First-principles data

Calculations on Rb2PdAsP (P2_1/m) (-1.2% biaxial strain parallel to (001)) with r2SCAN yield a V/N of 29.6 Å^3/atom.
Calculations on TiWNi2Zn2 (P-3m1) with r²SCAN+rVV10 yield a V/N of 12.8 Å^3/atom.
Calculations on CuGa3As2Te2 (P-4m2) with MS2 yield a V/N of 24.8 Å^3/atom.
Calculations on Li2ZnSiTe4 (I-42m) with PBEsol yield a V/N of 28.2 Å^3/atom.
Calculations on FeNi2Cu (P4/mmm) with PET-OMat-S (machine-learned potential) yield a V/N of 11.2 Å^3/atom.
Calculations on CsAgHgSe2 (I-4m2) with HSE06 yield a V/N of 29.9 Å^3/atom.
With PET-MAD-S 1.6 (machine-learned potential), we obtain for TiPb (Cmcm) a V/N of 22.2 Å^3/atom.
With TM, we obtain for Sr2HfAlO6 (Fm-3m) a V/N of 12.3 Å^3/atom.
Calculations on Sn2PtTe6 (P-3m1) with SCAN+rVV10 yield a V/N of 28.6 Å^3/atom.
With r²SCAN+D3(BJ)-ATM, we obtain for SrCaY2Au4Zn4 (C2/m) (+2.4% biaxial strain parallel to (001)) a V/N of 22.4 Å^3/atom.
With r2SCAN, we obtain for Gd2Ni2Si5Ge (Amm2) a V/N of 16.2 Å^3/atom.
Calculations on WIrCuAl3 (P2/m) with PBEsol yield a V/N of 17.0 Å^3/atom.